formula & space group & system & functional & V/N [Å³/atom] \\
\hline
SnInSb & P6_3mc, No. 186 & ε_[0001] = +1.2%, uniaxial & DFT (LDA) & 28 \\
RhYC2 & Amm2, No. 38 & ε_[010] = +2%, uniaxial & PET-MAD-S 1.6 (machine-learned potential) & 13 \\
LiInAs & P-3m1 & - & DFT-r2SCAN & 23 \\
InLaS2 & R-3m, No. 166 & - & DFT-HSE06 & 29 \\
AgCa2GaTe4 & I-42m & - & DFT-r2SCAN & 37 \\
L12 Ni3Ge & - & - & r²SCAN+rVV10 & 11 \\
KAgSiF6 & P312 & - & DFT-PBEsol & 16 \\
AlPSe3 & C2/m, No. 12 & - & PET-OMAD-S+D3(BJ) (machine-learned potential) & 23 \\